DFT results

r2SCAN meta-GGA gives V₂ZnC MAX phase a r2SCAN electron-phonon resistivity at 300 K in the lowest-resistivity direction, including any SOC correction of 56.11 μΩ-cm.